First-principles data

Calculations on a surface Zr atom (bonded to 6 O, and to Cl of the adsorbate; 1.3 Å below the adsorbate-free surface's top heavy atom) beside the adsorbed product of the step O-H* + AlMe2Cl → O-AlMeCl* + CH4 on hydroxyl-covered monoclinic ZrO2(-111) with a bridging OH density of 4.5 × 10¹⁴ cm⁻² (coverage 0.75 per nm²) with r2SCAN ΔSCF on r2SCAN+rVV10 geometries (remark: its lab check passed, but had no case like this; its calibration, in a metal, may not carry over; the product may have lower forms; less sure for a transition metal in a compound) yield a Zr 3d5/2 core-level binding energy (CLBE, from the surface's pre-adsorption vacuum level, aligned to one measured peak) of 186.52 eV.